Computed values

Formula, Space group, System, Functional, Remark, Result
KAg2VO4, I4/mcm, -, r2SCAN+rVV10, -, net magnetization 0.00 μB per atom
Ta2WTe, P4/nmm, (001) surface, r2SCAN+rVV10, -, surface energy 0.29 J/m2
rhombohedral RbKSn2O3, No. 166, -, r2SCAN+rVV10, -, net magnetization 0.00 μB per atom
cubic HfTa7Pt8Ga8, No. 216, -, DFT (r2SCAN), -, crystallographic density D_x 13.45 g/cm^3; energy above the convex hull of competing phases 25 meV atom⁻¹; atomization energy per atom 6.14 eV atom⁻¹; density of states at the Fermi level 0.59 per eV per atom
CsSc4Se6, P2/m, -, DFT (r2SCAN), -, average volume per atom 28.2 Å³ per atom
PbLu15W7ReO48, P1, -, r2SCANh, -, average volume per atom 12.0 Å³ per atom
triclinic SrCa2MoO6, No. 2, -, hybrid DFT (HSE06), -, calculated smallest valence-to-conduction band separation at the same k-point 3.92 eV
rhombohedral BaHf(BO3)2, No. 148, -, DFT (r2SCAN), -, crystallographic density D_x 5.53 g/cm^3; energy above the convex hull of competing phases -38 meV atom⁻¹; atomization energy per atom 6.99 eV atom⁻¹
BaThSc2OsGeN, P4/nmm, -, DFT (r2SCAN), -, net magnetization 0.00 μB per atom
cubic Cu24Al7Sb, No. 221, -, DFT (LDA), -, average volume per atom 11.8 Å³ per atom
Re2PtC, R-3m, rich: C, DFT (r2SCAN), -, E_surf for the lowest-energy termination of the most easily formed face in the C-rich limit 1.66 J/m2; WF of the most easily formed facet in its most stable termination at the carbon-rich chemical potential limit 5.43 eV
(20-1) monoclinic La4LuON4 surface, No. 12, -, r2SCAN+rVV10, -, work function Φ 2.60 eV
Gd3TiO5N, Cmc21, -, "r2SCAN+U ΔSCF, scaled to measurement", -, estimated energy of the first Ce³⁺ 4f–5d absorption band 2.45 eV
monoclinic CaTh4(AsO4)6, No. 5, -, DFT (r2SCAN), -, net magnetization 0.00 μB per atom
Ca3LaH9, P-3m1, -, DFT (r2SCAN), -, modulus of rigidity 35 GPa; elastic modulus 85 GPa
chalcopyrite BeSiAs2, -, -, HSE06 with spin-orbit coupling, -, calculated electronic band gap 1.55 eV
(100) tetragonal Ir4BeB3 surface, No. 140, -, DFT (PBEsol), -, work function Φ 4.93 eV
(001) tetragonal ZnMn3Al8O16 surface, No. 115, -, DFT (r2SCAN), "on (001), next to Al and O", dissociative adsorption barrier of gas-phase H2 (r2SCAN) 0.81 eV; H2 dissociation TS energy (r2SCAN) 0.81 eV
cubic Cu3TiTe4, No. 215, -, r2SCAN+rVV10, -, crystallographic density D_x 6.18 g/cm^3; energy above the convex hull of competing phases 10 meV atom⁻¹; atomization energy per atom 3.79 eV atom⁻¹; density of states at the Fermi level 0.86 per eV per atom
Mg2GaB, P-3m1, -, DFT (r2SCAN), -, average volume per atom 15.8 Å³ per atom
(211) tetragonal K2HgO2 surface, No. 139, -, r2SCAN+D4, -, surface energy 0.36 J/m2
NiGaSn, P4/nmm, "(201) surface, no spin", DFT (r2SCAN), -, surface energy 0.85 J/m2
tetragonal Ge2SiO6, No. 136, -, hybrid DFT (HSE06), -, calculated electronic band gap 4.73 eV
orthorhombic Ba2LuHfHO5, No. 28, -, DD-RSH-CAM with spin-orbit coupling, -, calculated electronic band gap 5.46 eV